{"formula": "Fe8O9 (iron oxide)", "sg": "P-1", "xc": "r²SCAN+U", "remark": "without scattering by spins", "r2SCAN+U phonon thermal conductivity in the a direction at 300 K from Boltzmann transport theory [W m⁻¹ K⁻¹]": 3.95, "lattice contribution to the thermal conductivity along b at 300 K (Peierls–Boltzmann equation, r2SCAN with a Hubbard U correction) [W m⁻¹ K⁻¹]": 4.21, "κ_ph ∥ c (300 K, BTE, r2SCAN with Hubbard U) [W m⁻¹ K⁻¹]": 4.00, "lattice thermal conductivity along the most conductive direction at 300 K (BTE, r2SCAN+U) [W m⁻¹ K⁻¹]": 4.41, "κ_l,avg (300 K, isotopically pure, BTE, r²SCAN+U) [W m⁻¹ K⁻¹]": 4.10}
{"formula": "ZrTe3 (zirconium telluride)", "sg": "P21/m", "case": "start: r²SCAN", "xc": "G0W0@r²SCAN", "inelastic lifetime τ of 2 eV electrons in the G0W0 approximation [fs]": 16.2, "inelastic mean free path of electrons at 2 eV from one-shot GW [nm]": 4.4, "G0W0 quasiparticle lifetime of holes 2 eV below the Fermi level [fs]": 8.1, "G0W0 hole inelastic mean free path at 2 eV [nm]": 2.7, "inelastic mean free path of electrons at 5 eV from one-shot GW [nm]": 1.3}
{"formula": "Be2B2O5", "sg": "P21", "xc": "r²SCANh", "calculated smallest direct gap [eV]": 10.29, "mass per unit volume [g/cm³]": 3.14, "energy above the lowest-energy combination of other phases [meV/atom]": 34}
{"formula": "PtSnSe (platinum tin selenide)", "sg": "Pca21", "xc": "r²SCAN+rVV10", "shear modulus G [GPa]": 64, "modulus of elasticity [GPa]": 163}
{"formula": "VCr3B8 (vanadium chromium boride)", "sg": "Pm", "case": "(111) surface, without spin polarization", "xc": "PBEsol", "surface energy per unit area [J m-2]": 2.9}
{"formula": "LiSiC2", "sg": "P-4n2", "xc": "r2SCAN", "total magnetic moment per atom [Bohr magnetons per atom]": 0.0}
{"formula": "Ba-Pb compound BaPb", "sg": "Cmcm", "xc": "isotropic Eliashberg theory in PBEsol", "isotropic Migdal–Eliashberg critical temperature [K]": 0.0}
{"formula": "alpha-WB", "sg": "I41/amd", "xc": "r2SCAN", "mass per unit volume [g/cm³]": 15.63, "cohesion energy [eV atom⁻¹]": 7.46, "total density of states (TDOS) at E_F [per eV per atom]": 0.28, "experimental value": "density 16 g/cm³ (tetragonal, X-ray density), cohesive energy 7.73 eV per atom (tetragonal, atomization energy from thermochemical data at 298 K)"}
{"formula": "MgAl2SiO6", "sg": "R3", "xc": "r2SCAN", "bulk modulus [GPa]": 244}
{"formula": "Ta5W4B2", "sg": "Cmmm", "xc": "the Boltzmann equation for a metal (on r²SCAN's electron-phonon coupling, with PBEsol's spin-orbit correction)", "electron MFP at 300 K (r²SCAN, incl. SOC correction if any) [nm]": 16.6, "phonon-limited electrical resistivity at 300 K (r2SCAN, including any spin-orbit correction) [μΩ·cm]": 8.99, "r2SCAN square-wire resistivity ρ (w = 8 nm, T = 300 K, any SOC correction included) [μΩ·cm]": 17.9, "r2SCAN Drude scattering time τ of electrons at 300 K, including any SOC correction [fs]": 21.7, "electrical resistivity anisotropy ratio (max/min)": 3.81, "phonon-limited electrical resistivity at 300 K in the lowest-resistivity direction [μΩ·cm]": 6.57}
{"formula": "CuSbS2 (101) surface", "sg": "C2/c", "xc": "r²SCAN+rVV10", "surface energy per unit area [J m-2]": 0.4}
{"formula": "Be3PdTe4", "sg": "P42/mmc", "xc": "r²SCAN+rVV10", "bulk modulus [GPa]": 65}
{"formula": "Cs2Rb8Cr11Te16", "sg": "Cm", "xc": "r2SCAN", "remark": "without scattering by spins", "r2SCAN phonon thermal conductivity in the a direction at 300 K from Boltzmann transport theory [W m⁻¹ K⁻¹]": 0.34, "κ_lat,b (300 K, BTE, r2SCAN) [W m⁻¹ K⁻¹]": 0.15, "lattice thermal conductivity along the c axis at 300 K (BTE, r2SCAN) [W m⁻¹ K⁻¹]": 0.31, "average lattice thermal conductivity κ_L at 300 K without isotope scattering (Boltzmann transport equation, r2SCAN) [W m⁻¹ K⁻¹]": 0.27, "largest eigenvalue of κ_lat (r2SCAN, phonon BTE, T = 300 K) [W m⁻¹ K⁻¹]": 0.34}
{"formula": "PdPtSe2 (palladium platinum selenide)", "sg": "R-3m", "xc": "HSE06", "total magnetic moment per atom [Bohr magnetons per atom]": 0.0}
{"formula": "GaLiP2S6", "sg": "R3", "xc": "r2SCAN", "clamped-ion permittivity ε_∞ computed with the r2SCAN functional": 5.51}
{"formula": "Zn-Al compound ZnAl5", "sg": "P63/mmc", "xc": "r²SCAN, from the optical spectrum", "Drude plasma frequency [eV]": 8.84}
{"formula": "Sc7Ti2TaN10", "sg": "P-1", "xc": "r2SCAN", "minimum plasma energy over polarizations [eV]": 4.52, "ratio of the two largest principal plasma energies (smaller/larger)": 0.94, "solar absorptance α_s (flat surface) [%]": 46, "visible light transmission (VLT) at 200 nm film thickness [%]": 7, "quasi-static Q_LSPR (−ε_1/ε_2) at 555 nm": 0.00, "spectral reflectance at 555 nm [%]": 9}
{"formula": "Au2CdMgCs2Te4", "sg": "C222", "xc": "r²SCANh", "remark": "without LO-TO splitting", "highest optical phonon frequency at Γ [cm^-1]": 251}
{"formula": "Ti2TaNbO8 (titanium tantalum niobium oxide)", "sg": "P1", "xc": "r²SCAN+U", "atomic volume [Å³ per atom]": 11}
{"formula": "Lu2SnS5", "sg": "Imm2", "xc": "r2SCAN", "atomic volume [Å³ per atom]": 25}
{"formula": "CaMgZn2O4", "sg": "Cmc21", "xc": "r2SCAN", "formation energy per atom [eV atom⁻¹]": -2.3}
{"formula": "Hf6Fe23", "sg": "Fm-3m", "xc": "r2SCAN", "formation energy per atom [eV atom⁻¹]": -0.1}
{"formula": "BeAl2C2 (beryllium aluminum carbide)", "sg": "R3m", "case": "carriers: electrons", "xc": "full matrix elements in PBEsol, on HSE06's bands", "electron mobility calculated with full electron–phonon matrix elements [cm²/Vs]": 880}
{"formula": "TiNb3O6 (titanium niobium oxide)", "sg": "P6322", "case": "gap: own, wavelength: 365, period: 100, width: 30, height: 150", "xc": "r²SCAN with the gap of VASP's r²SCAN, with independent particles", "film n at 365 nm": 2.73, "extinction coefficient κ of the film at a wavelength of 365 nm": 1.45}